compound  symmetry  functional  calculated bandgap energy [eV]
Mg2NBr  R-3m, No. 166  hybrid DFT (HSE06)  3.35